Computed values

transition-state theory on optB88-vdW//r2SCAN+rVV10 run on W(110) (clean surface), AlCl3 adsorbed on a full inhibitor layer of aniline (bound by aniline → C6H6N* + ½ H2; 2.7 per nm²), less one molecule per cell,, at a gas pressure of 10 Pa, in a 1.48 nm² simulation cell (remark: not checked against measurements; with estimated vibrations) finished: log10 of the equilibrium fractional coverage by the intact molecule at 250 °C, ignoring reactions = 0.0
transition-state theory on optB88-vdW//r2SCAN+rVV10 run on clean TiN (100) facet, MoCl5 adsorbed on a full inhibitor layer of p-toluidine (bound by toluidine → C7H8N* + ½ H2; 5.6 per nm²), at a gas pressure of 10 Pa, in a 1.78 nm² simulation cell (remark: not checked against measurements; the adsorbed precursor is ionized, so this holds only at about one per cell; with estimated vibrations) finished: log10 of the equilibrium fractional coverage by the intact molecule at 400 °C, ignoring reactions = -4.3